{"formula": "FeCoAs", "sg": "P-62m", "case": "(10-10) slab, Fe-terminated, with As beneath", "xc": "r²SCAN", "outward displacement of the outermost Fe atoms relative to the slab centre [Å]": -0.32}
{"formula": "Mg2Cd2Te3Se", "sg": "C2", "case": "(101) slab, Mg2Cd2Te3Se-terminated, with Mg2Cd2Te3Se beneath", "xc": "r²SCAN+rVV10", "outward displacement of the outermost Cd atoms relative to the slab centre [Å]": -0.57, "outward displacement of the outermost Te atoms relative to the slab centre [Å]": 0.25, "outward displacement of the outermost Mg atoms relative to the slab centre [Å]": -0.51, "outward displacement of the outermost Se atoms relative to the slab centre [Å]": 0.06}
{"formula": "Sr3Ni2O6", "sg": "R-3c", "case": "(11-20) slab, terminated by 2 Sr, with 2 O beneath", "xc": "r²SCAN+U", "outward displacement of the outermost Sr atoms relative to the slab centre [Å]": -0.16}
{"formula": "SCBO", "sg": "I4/mcm", "case": "(001) slab, terminated by a half layer of Sr, with Cu2B2O6 beneath", "xc": "r²SCAN", "outward displacement of the outermost Sr atoms relative to the slab centre [Å]": -0.22}
{"formula": "stannite copper cadmium germanium selenide", "case": "(101) slab, terminated by a half layer of Cd, with Se beneath", "xc": "r²SCAN", "outward displacement of the outermost Cd atoms relative to the slab centre [Å]": -1.30}
{"formula": "TmNiGe2", "sg": "Cmcm", "case": "(010) slab, Ge-terminated, with Tm beneath", "xc": "r²SCAN", "outward displacement of the outermost Ge atoms relative to the slab centre [Å]": -0.06}
{"formula": "C7H9Cl4Hg2NO", "sg": "P-1", "case": "(100) slab, H-terminated, with Cl, O, H, Cl, C, H and HgC3H3 beneath", "xc": "r²SCAN+rVV10", "outward displacement of the outermost H atoms relative to the slab centre [Å]": -1.08}
{"formula": "strontium titanate", "sg": "R-3c", "case": "(10-14) slab, O-terminated, with SrTiO beneath", "xc": "r²SCAN", "outward displacement of the outermost O atoms relative to the slab centre [Å]": -0.28}
{"formula": "CaB3O3(OH)5·H2O", "sg": "P-1", "case": "(001) slab, H-terminated, with H and O3H2 beneath", "xc": "r²SCAN+rVV10", "outward displacement of the outermost H atoms relative to the slab centre [Å]": 0.07}
{"formula": "BaNb5O8", "sg": "P4/m", "case": "(100) slab, terminated by a half layer of Ba, with O beneath", "xc": "r²SCAN", "outward displacement of the outermost Ba atoms relative to the slab centre [Å]": -0.34}
{"formula": "SrAu2Ga2", "sg": "P4/nmm", "case": "(112) slab, AuGa-terminated, with Sr2Au2Ga2 beneath", "xc": "r²SCAN", "outward displacement of the outermost Au atoms relative to the slab centre [Å]": -0.46, "outward displacement of the outermost Ga atoms relative to the slab centre [Å]": -0.01}
{"formula": "KCu2(SO4)2(OH)2", "sg": "C2/m", "case": "(20-1) slab, O-terminated, with SO and H beneath", "xc": "r²SCAN", "outward displacement of the outermost O atoms relative to the slab centre [Å]": -0.29}